* reactant complex of the gas-phase reaction Ru(acac)2(CO) + cyclo[NHSiH2NHSiH2] → RuH(cyclo[NSiH2NHSiH2])(acac)2(CO), singlet; second reactant: a molecular model of a silazane ring of two Si; surface modeled: silicon nitride; acac: acetylacetonate: ωB97X-D3(BJ) sum of Hirshfeld atomic charges Σq over the fragment from reactant 1 -0.13 e
* pre-reactive complex in the gas-phase reaction of ReCl5 with CH3CH(CH3)OH forming Re(CH3CH(CH3)O)Cl4 and HCl, spin multiplicity 3: ωB97X-V sum of Hirshfeld atomic charges Σq over the fragment from reactant 1 -0.26 e, fragment spin population of reactant 1 1.98